First-principles data

Compound; Symmetry; Case; Functional; Remark; Result
germanium selenide; -; nanosheet; HSE06@PBE; -; calculated minimum direct band gap 3.184 eV
SnSeTe; P-3m1, trigonal; -; r2SCAN+rVV10; doubtful: it includes the strain energy of another functional's geometry; formation energy per atom -0.11 eV/atom
Ga6AsN5; P31m, trigonal; +1.6% equibiaxial strain in (0001); PBE; -; "unit-cell parameter a 5.909 angstrom; c-axis lattice parameter 5.420 angstrom; density 5.707 g cm⁻³; mean NN distance 2.029 angstrom; shortest N–neighbor distance in the first coordination shell 1.973 angstrom; longest N bond length in the first coordination shell 2.104 angstrom"
B2 nickel monoaluminide; -; P = 8 GPa; PBEsol; -; "mean density of states in a window of roughly ±0.2 eV centred on EF 0.391 states/eV per atom; average electron speed at the Fermi level 7.640 10⁵ m/s; intraband plasma frequency ωp (isotropic average) 7.433 eV; bulk resistivity × MFP, directional mean 7.073 10⁻¹⁶ Ω m²"